At the DFT (r2SCAN) level, one impact of a neutral 25 eV Ar atom on Si(111) bearing one H on each top Si atom, 7.8 per nm² of these then exchanged for F (incident along the normal, aimed at a point 0.1 Å from the highest Si atom, on a line that passes 0.10 Å from F 1.6 Å above the top and 0.10 Å from Si at the top, slab at 0 K) (remark: not checked against measurements; one trajectory, not a mean) shows a lasting change in total energy on going from the undisturbed target and free incident particle to the relaxed target plus any departed particles at rest of 7.97 eV.
At the r2SCAN+rVV10 on r2SCAN geometries level, one impact of a neutral 25 eV Br atom on reconstructed clean β-Si3N4(0001) (incident along the normal, on a line that passes 1.78 Å from N 0.8 Å below the top and 0.46 Å from Si 1.9 Å below the top, slab at 0 K) (remark: not checked against measurements; a longer run might end differently; one trajectory, not a mean) shows a lasting ΔE: relaxed slab with Br and whatever it lost, at rest, minus pristine slab and free Br of -1.90 eV.
According to RPBE on r2SCAN geometries, one impact of a neutral 25 eV He atom on uncovered W(100) substrate (incident along the normal, on a line that passes 1.86 Å from W at the top and 1.99 Å from W at the top, slab at 0 K) (remark: not checked against measurements; one trajectory, not a mean) has a lasting ΔE: relaxed slab with He and whatever it lost, at rest, minus pristine slab and free He of 6.48 eV.
At the PBEsol on r2SCAN geometries level, one impact of a neutral 5 eV Cl atom on uncovered Ru(0001) substrate (incident along the normal, on a line that passes 0.77 Å from Ru at the top and 1.30 Å from Ru 2.0 Å below the top, slab at 0 K) (remark: not checked against measurements; one trajectory, not a mean) shows a lasting ΔE: relaxed slab with Cl and whatever it lost, at rest, minus pristine slab and free Cl of -4.18 eV.
According to PBEsol on r2SCAN geometries, one impact of a neutral 50 eV Ar atom on siloxane-terminated bare α-quartz SiO2(0001) (incident along the normal, aimed at a point 0.1 Å from the highest Si atom, on a line that passes 1.57 Å from O at the top and 1.51 Å from O 0.1 Å below the top, slab at 0 K) (remark: not checked against measurements; one trajectory, not a mean) has a lasting change in total energy on going from the undisturbed target and free incident particle to the relaxed target plus any departed particles at rest of 3.77 eV.
At the PBEsol on r2SCAN geometries level, one impact of a neutral 50 eV Xe atom on adsorbate-free monoclinic HfO2(-111) (incident along the normal, on a line that passes 0.80 Å from O 1.2 Å below the top and 1.59 Å from Hf 1.2 Å below the top, slab at 0 K) (remark: not checked against measurements; one trajectory, not a mean) shows a lasting change in total energy on going from the undisturbed target and free incident particle to the relaxed target plus any departed particles at rest of 5.83 eV.